DFT results

formula & case & theory & remark & impurity segregation energy at its preferred segregation site, relative to its preferred site in bulk ruthenium (negative if bound) [eV] \\
\hline
N at the (202̄1)[12̄10] symmetric tilt grain boundary in hcp Ru & 1.39 solute atoms per nm² & GGA-PBEsol & the same calculation in r2SCAN missed its lab check & -1.32 \\